an O vacancy near the interface of amorphous Al2O3 on amorphous SiO2, 4.7 Å into the amorphous SiO2 from interface 1, at a site bonded to 2 Si / TASK (remark: one site in one model; a metastable level in HSE06; a lower state of another sort isn't counted; the same calculation in HSE06 missed its lab check) / Fermi level above the amorphous Al2O3 VBM at which charge states +2 and +1 have equal formation energy 2.67 eV / Fermi level above the amorphous Al2O3 VBM at which charge states +1 and 0 have equal formation energy 0.17 eV